Task: estimate the HSE06 ΔSCF on r2SCAN geometries result for a germanium dopant on a zirconium site paired with a chlorine dopant on an oxygen site (Ge_Zr–Cl_O) in baddeleyite (zirconium oxide) (charge -1, on the O site with 3 Zr at 2.05 to 2.16 Å, atom: Zr with 6 O at 2.07 to 2.22 Å and 1 Cl at 2.40 Å, 2.4 Å from the defect) (remark: such values missed their lab check, which had only other elements).
Answer: ΔE_B(Zr 3d) relative to the perfect crystal -0.41 eV